Computed values

Task: estimate the r²SCAN result for Cs2Au2Sn in P42/mmc.
Answer: density 6.07 g/cm³, energy above competing phases 170 meV/atom, cohesive energy 2.53 eV/atom and states at Fermi level 0.27 per eV per atom